| crystal | system | functional | d(As–H) [Å] | d(As–C) [Å] | bond angle ∠(C–As–H) [°] |
|---|---|---|---|---|---|
| gaseous AsH(CF3)⁻ | singlet, anion of: hydrido(trifluoromethyl)arsenic | ωB97X-D3(BJ) | 1.528 | 1.986 | 90 |